Computed values

Sc5SbSe4 (Immm)
functional: DFT (r2SCAN)
second-order elastic constant C44: 27.9 GPa
second-order elastic constant C55: 83.7 GPa
second-order elastic constant C66: 27.6 GPa